{"formula": "Ga4HgP4Se (11-20)", "sg": "R3m", "case": "7.8 Å slab", "xc": "HSE06 hybrid DFT", "surface energy [J/m²]": 0.6}
{"formula": "W6NbTa (010)", "sg": "Imm2", "case": "6.7 Å slab", "xc": "HSE06 hybrid DFT", "remark": "doubtful: it includes the strain energy of another functional's geometry", "surface energy [J/m²]": 3.7}
{"formula": "Y3CuAl3Ge2", "sg": "P-62m", "case": "(10-10) surface, 18.1 Å film", "xc": "r2SCAN-L", "remark": "doubtful: it includes the strain energy of another functional's geometry", "surface energy [J/m²]": 1.1}
{"formula": "InMgLiO3 (010)", "sg": "Imm2", "case": "8.6 Å slab", "xc": "HSE06 hybrid DFT", "surface energy [J/m²]": 0.9}
{"formula": "NiRh3 (110)", "sg": "Pmmm", "case": "10.8 Å slab", "xc": "DFT-LDA", "remark": "doubtful: it includes the strain energy of another functional's geometry", "surface energy [J/m²]": 2.7}
{"formula": "CrV5 (10-10)", "sg": "P63/mmc", "case": "8.5 Å slab", "xc": "HSE06 hybrid DFT", "remark": "doubtful: it includes the strain energy of another functional's geometry", "surface energy [J/m²]": 2.9}
{"formula": "Ta3Al2C", "sg": "P4132", "case": "(001) surface, 8.8 Å film", "xc": "WC", "remark": "doubtful: it includes the strain energy of another functional's geometry", "surface energy [J/m²]": 3.0}
{"formula": "Zn7Mg2Sr3 (100)", "sg": "C2/m", "case": "9.3 Å slab", "xc": "r2SCAN meta-GGA", "surface energy [J/m²]": 0.7}
{"formula": "CuSc2Mg2 (110)", "sg": "I4/mmm", "case": "9.2 Å slab", "xc": "PET-OMAD-S (machine-learned potential)", "surface energy [J/m²]": 1.1}
{"formula": "AlIn2As3 (10-10)", "sg": "P-3m1", "case": "16.9 Å slab", "xc": "DFT (PBEsol)", "surface energy [J/m²]": 0.7}
{"formula": "Ti4O5 (001)", "sg": "I4/m", "case": "8.3 Å slab", "xc": "MS0", "remark": "doubtful: it includes the strain energy of another functional's geometry", "surface energy [J/m²]": 0.9}
{"formula": "beta1-UK2F6 (10-10)", "case": "11.3 Å slab", "xc": "DFT (PBEsol)", "surface energy [J/m²]": 0.3}